Computed values

Ba4Cu2Sc2O9 (barium copper scandium oxide) (Fmmm, orthorhombic) by r2SCAN → ΔEf -2.70 eV/atom
TiSnO3 (titanium tin oxide) (P21/m, monoclinic) by r2SCAN+rVV10 → ΔEf -2.55 eV/atom
MgCoF4 (magnesium cobalt fluoride) (I41md, tetragonal) by r2SCAN+U → ΔEf -3.10 eV/atom
ScTaO4 (scandium tantalum oxide) (P21/c, monoclinic) by r2SCAN → ΔEf -3.45 eV/atom
MgNi2P (magnesium nickel phosphide) (Pnma, orthorhombic) by r2SCAN → ΔEf -0.58 eV/atom
BaZrO3 (barium zirconium oxide) (I4/mcm, tetragonal) by r2SCAN → ΔEf -3.60 eV/atom; vs experiment: BaZrO3 (Pm-3m): formation enthalpy = -1779.5 kJ/mol, or -3.6886 eV/atom (298 K)
Cu2VO3(AsO4) (Cm, monoclinic) by r2SCAN → ΔEf -1.50 eV/atom
Na2PtSe2 (sodium platinum selenide) (Cmc21, orthorhombic) by r2SCAN → ΔEf -0.97 eV/atom
Cu2HgSnTe3S (Cm, monoclinic) by r2SCAN+rVV10 → ΔEf -0.20 eV/atom
elpasolite-type (NH4)2NaInF6 by r2SCAN → ΔEf -1.60 eV/atom
HfSe2 (hafnium selenide) (R-3m, rhombohedral) by r2SCAN+rVV10 → ΔEf -1.54 eV/atom
MnBr2·2H2O (C2/m) by r2SCAN+U+rVV10 → ΔEf -1.16 eV/atom
NiP2O6 (C2/c, monoclinic) by r2SCAN+U → ΔEf -2.22 eV/atom
Ba3V2Se8 (barium vanadium selenide) (R-3m, rhombohedral) by r2SCAN+rVV10 → ΔEf -1.51 eV/atom
Ba2AgTeO6 (I4/m, tetragonal) by r2SCAN → ΔEf -1.88 eV/atom
NaCdVO4 (Cmcm) by r2SCAN → ΔEf -2.20 eV/atom
CdC2H3PO3·H2O (Pmn21, orthorhombic) by r2SCAN+rVV10 → ΔEf -1.00 eV/atom
GaAsO4 (I41md, tetragonal) by r2SCAN → ΔEf -1.60 eV/atom; vs experiment: GaAsO4 (P3121): formation enthalpy = -240.6 kcal/mol, or -1.739 eV/atom (298 K)
MoN (molybdenum nitride) (P63/mmc, hexagonal) by r2SCAN → ΔEf -0.50 eV/atom; vs experiment: MoN (phase not stated): formation enthalpy = -70 kJ/mol
h-BN (P63/mmc, hexagonal) by r2SCAN+rVV10 → ΔEf -1.41 eV/atom; vs experiment: formation enthalpy = -60.2 kcal/mol (hexagonal, 298 K, fluorine combustion calorimetry)
Na2BaSi2O6 (P21, monoclinic) by r2SCAN → ΔEf -2.86 eV/atom
Ag2ZnSiS4 (Pmn21) by r2SCAN → ΔEf -0.60 eV/atom
Lu2Cu2O5 (lutetium copper oxide) (Pna21, orthorhombic) by r2SCAN → ΔEf -2.45 eV/atom
Cd2P3I (C2/c, monoclinic) by r2SCAN → ΔEf -0.33 eV/atom